{"formula": "U3Fe2Ge7", "sg": "Cmmm", "xc": "r²SCAN", "Vzz(Fe) [×10²¹ V/m²]": 1.04, "(Vxx − Vyy)/Vzz at the Fe site": 0.86}